Calculated properties

| Formula | Space group | Method | Result |
|---|---|---|---|
| IrRhTaMg | I-4m2, No. 119 | r²SCAN | ε′(633 nm) 8.9; ε″(633 nm) 23 |
| InAgTeS$_{4}$ | Imma, No. 74 | r²SCAN | B/G 3.33; compressional wave velocity 4.34 km/s; shear wave velocity 2.01 km/s; mean acoustic wave velocity 2.27 km/s; θ$_{D}$ 235 K; minimal lattice thermal conductivity (k$_{min}$) 0.56 W/m·K |